Compound	Space group	System	Functional	Remark	Result
ScAuIn	P-62m	-	SevenNet-0 (machine-learned potential)	-	lowest zone-center optical phonon frequency (negative if imaginary) 33.07 cm⁻¹
Mo2 N1	I4_1/amd, tetragonal	+3.6% shear deformation between [110] and [001]	PBEsol	-	DOS near EF (about ±0.2 eV) 0.670 states/eV per atom; strain energy 2.965 meV atom⁻¹; stress in shear 2.433 GPa
NiAu	R-3m	on the lattice of PdAu	WC	-	magnetization M 0.27 μB/atom
Al1 S1	Pnnm, orthorhombic	-	PBEsol	-	shear sound speed (polycrystalline) 2.700 km/s; θD from elastic constants 316.8 K
TaNi5	P4/mmm	-	PBEsol+SOC	-	magnetization M 0.15 μB/atom
Ca1 Ni8 Sn4 Sr1	I422, tetragonal	(110) biaxial strain, ε = +0.8%	r2SCAN	-	DOS near EF (about ±0.4 eV) 0.694 states/eV per atom; strain energy 0.778 meV atom⁻¹; mean in-plane normal stress in the tension-positive convention 1.073 GPa
MnNbSe3	P21/m	on the lattice of MnVSe3	HSE06	-	magnetization M 0.00 μB/atom
Ag1 F4 La1	P4/mmm, tetragonal	-	DD-r2SCANH	-	theoretical minimum direct band gap 6.899 eV
TaNbSn4	I422	-	SevenNet-l3i5 (machine-learned potential)	-	second-order elastic constant C11 104.6 GPa; second-order elastic constant C12 58.69 GPa; second-order elastic constant C13 77.81 GPa; second-order elastic constant C33 140.2 GPa; second-order elastic constant C44 -7.63 GPa
Se1 Sn1 Te1	-	2D form, in-plane εxx = εyy = +1%	LDA	-	strain energy 0.552 meV atom⁻¹; mean in-plane 2D stress (positive = tensile) 0.665 N/m
Hf1 O6 Sn1 Zr1	I4mm, tetragonal	-	MACE-MPA-0 (machine-learned potential)	without LO-TO splitting	highest-frequency Γ mode without LO–TO splitting 681 cm⁻¹
Cu6 Rh1	R-3m, rhombohedral	-	PBEsol	-	E_form 0.05 eV atom⁻¹